Calculations on CGe4 (No. 160) (+2% isotropic strain within the (0001) plane) with GFN1-xTB (tight binding) yield a density of states within about 0.2 eV of the Fermi energy of 0.136 states/eV per atom, an elastic strain energy of 6.875 meV per atom and a half-trace of the in-plane stress tensor (compression negative) of 2.820 GPa. With LDA, we obtain for K2PbSb2Sn (No. 156) a C33 of 31.64 GPa, a C44 of 15.90 GPa, a VRH Poisson's ratio of 0.250, an aggregate compressional wave velocity VP of 2.936 km/s, an aggregate shear-wave velocity VS of 1.695 km/s and an elastic Debye temperature θD of 172.1 K. With PBEsol, we obtain for AgCuSnZr (No. 216) a min. optical phonon freq. at Γ (imag. as negative) of 109.9 1/cm. With r2SCAN, we obtain for Ni2CuSi (I4/mmm) (remark: doubtful: two programs disagree under PBEsol) a lattice constant c of 6.496 angstrom. Calculations on BaF6Ru (No. 166) with revTPSS yield a maximum local spin moment of 1.557 μB. With r2SCAN, we obtain for InGaSb2 (Cm) a maximum phonon frequency at Γ (simulation cell) of 214.2 1/cm. Calculations on cubic perovskite BaCrO3 (No. 221) with SCAN (remark: not the ground state) yield a net magnetization of 0.40 Bohr magnetons per atom. With vdW-DF-C09, we obtain for C2CsKPd (No. 156) a directional harmonic mean hole mass ⟨1/mh*⟩⁻¹ of 0.634 m_e, a shear modulus (VRH average) of 13.88 GPa, a Young's modulus (Voigt–Reuss–Hill average) of 37.39 GPa, a C11 of 39.23 GPa and a C12 of 25.58 GPa.